Computed values

Crystal  Symmetry  Case  Theory  Remark  Result
indium gold copper antimonide InAuCuSb  P3m1, trigonal  (11-20) surface, film thickness 8.6 Å  LDA  -  work function Φ 4.8 eV
Sn3SiC4  P-43m  -  PBE  -  me* 2.33 mₑ
CsOs2O6  I41/amd  neutral Os vacancy, 36-atom cell  PBE  -  density of electronic states g(E) within roughly 0.4 eV on either side of the Fermi level 0.480 states/eV per atom
tungsten molybdenum oxide WMoO6  Amm2, orthorhombic  two-dimensional structure, 1 monolayer  LDA  doubtful  work function Φ 8.8 eV